At the DFT-PBEsol level, wurtzite AlP shows a Debye characteristic temperature from elastic data of 526.5 K. Measurements on AlP (F-43m) find a Debye temperature of 687 K (300 K). At the HSE03 level, a sheet of VSSe shows a total magnetic moment per atom of 0.33 μ_B/atom. At the DFT-PBE level, V9Cr3B8 (P2/m) shows a largest on-site spin moment of 0.000 μB. At the DFT-PBE level, monoclinic Co4Ge7Si (C2) (+1.5% strain applied along the [100] axis) shows a lattice parameter a of 11.00 Å, a b lattice parameter of 5.619 Å, a c lattice constant of 5.619 Å, a ρ of 7.383 g cm⁻³, a mean nearest-neighbour distance of 2.447 Å and a minimum first-shell distance around Si of 2.426 Å. According to DFT-PBEsol, orthorhombic BaCaOS (Cmcm) (remark: without LO-TO splitting) has a highest phonon wavenumber at q = 0 (without LO–TO splitting) of 578 cm^-1. According to RPBE, monoclinic Pt8GeSi7 (Cm) (same cell size and shape as Ni8GeSi7) has a theoretical energy band gap of 0.00 eV. At the r²SCAN+rVV10 level, NbTaCSi (R3m) (on the lattice of HfTaCSi) shows a DOS within ~0.2 eV of EF of 0.667 states/eV per atom and a Fermi-surface average of vF of 5.084 10⁵ m/s. According to DFT-PBEsol, rhombohedral PdAu (R-3m) (remark: without LO-TO splitting) has a highest phonon wavenumber at q = 0 (without LO–TO splitting) of 200 cm^-1. At the MACE-MPA-0 (machine-learned potential) level, orthorhombic Fe3RhCo2 (Pmma) shows a bulk modulus B of 207 GPa. According to DFT-PBE, trigonal Na3AsP2H18 (P-3m1) has a volume of 9.3 Å³/atom. According to DFT (LDA), In3GaTe2Se2 (P3m1) (-0.5% uniaxial strain along [1-100]) has an E_strain of 0.124 meV/atom and a σ (uniaxial, tension positive) of -0.282 GPa. According to DFT-PBEsol, Ge5Sn (I-4m2) (+1.5% uniaxial strain along [001], other dimensions held) has a mean nearest-neighbour distance of 2.518 Å, a minimum first-shell distance around Sn of 2.620 Å and a d_max from Sn to its first coordination shell of 2.620 Å.